First-principles data

PH$_3$ on θ-TaN(0001) with a full NH layer in place of the next N layer, coverage 1.12 per nm², intact by r2SCAN+rVV10 (remark: an idealized termination) => deformation energy of the substrate 0.01 eV, distortion energy of the adsorbate, E$_{dist}$,ads 0.00 eV, interaction energy between the distorted adsorbate and distorted surface -0.23 eV, ΔE$_c$,nl on adsorption (nonlocal dispersion term) -0.15 eV, ΔZPE of adsorption 0.03 eV, highest adsorbate harmonic frequency 2391 1/cm
gas-phase reaction BH2(OtBu) → BH(OtBu) + H by ωB97M-V//PBE0-D3(BJ) (remark: not checked against measurements) => bond dissociation enthalpy, ΔH_298 435.7 kJ mol⁻¹, ΔG (298 K, 1 bar) 400 kJ mol⁻¹, ΔG (500 K, 1 bar) 375 kJ mol⁻¹, ΔG (700 K, 1 bar) 349 kJ mol⁻¹